- La2PtAl (R3m): GGA-PBEsol density of states within about 0.2 eV of the Fermi energy 0.815 states/eV per atom, average Fermi velocity 3.465 10⁵ m/s, G_VRH 33.72 GPa, Hill-averaged Young's modulus 82.27 GPa, elastic modulus C11 126.0 GPa, elastic modulus C12 39.72 GPa
- CsAg3Se2 (No. 12): HSEsol calculated E_gap 0.89 eV
- K3Ag2AuAs2 (C2/m): PBEsol+D3(BJ) (remark: doubtful: it includes the strain energy of another functional's geometry) heat of formation -0.31 eV atom⁻¹
- MgLaCu2, (10-10) thin film, approx. thickness 8 Å, Ag instead of the outermost Cu: HSE03 electron work function 3.25 eV
- Sr2Cu3O5 (Cmmm), (100) surface, 5.8 Å film: HISS density of states within about 0.2 eV of the Fermi energy 0.191 states/eV per atom
- YPd2Zn4 (P42/mnm), (100) surface, 7.3 Å film: r2SCAN+D3(BJ)-ATM E_surf 1.73 J m⁻²
- TcF2Cl2 (No. 65), neutral vacancy on the chlorine sublattice (V_Cl), 30-atom simulation cell: HISS density of states within about 0.4 eV of the Fermi energy 0.348 states/eV per atom
- Mg3La3Ir2Au (No. 157), neutral magnesium interstitial (Mg_i), 27-atom simulation cell: rVV10 density of states within about 0.4 eV of the Fermi energy 0.632 states/eV per atom
- NiCu (I41/amd), (001) surface, 5.2 Å film: HSE (remark: doubtful: it includes the strain energy of another functional's geometry) E_surf 0.82 J m⁻²
- Ir4SeO7 (P1), far pair: r²SCAN shortest Se–Se distance 3.218 Å
- TaW2Mo(110) surface (No. 216), slab thickness = 9.0 Å: GGA-PBEsol (remark: doubtful) density of states within about 0.2 eV of the Fermi energy 0.669 states/eV per atom
- CoCu6Al (P4/mmm), neutral Co vacancy, 32-atom cell, from the pure elements: HSE (remark: doubtful: it includes the strain energy of another functional's geometry) E_form 1.17 eV